- clean Si(001)-2×1, band of the rock of SiH3 bonded to Si (the lower in wavenumber of 2 such; one mode per cell) at the reacting site after the step Si2H6(g) → Si2H5* + H* (at the two atoms of one dimer (bare Si and bare C)), 2.4 nm² cell: GGA-PBEsol (remark: the product may have lower forms) vibrational frequency in the harmonic approximation 455 1/cm
- β-Si3N4(0001) with 6.0 NH2 and 6.0 NH per nm², band of the wag of NH2 bonded to two Si (one mode per cell) at the reacting site before the step N-MoF5* + NH3 → N-MoF4(NH2)* + HF (earlier: MoF6 binds at N-H and loses F as HF; one surface proton had also moved), 1.5 nm² cell: rev-vdW-DF2 (remark: such values missed their lab check in r2SCAN+rVV10) vibrational frequency in the harmonic approximation 1236 1/cm